Computed values

gaseous VO2Br, name: bromodioxovanadium; CCSD(T)//ωB97X-D3(BJ) (remark: not checked against measurements); vertical ionization potential 11.10 eV; adiabatic ionization potential 10.64 eV; AEA 2.89 eV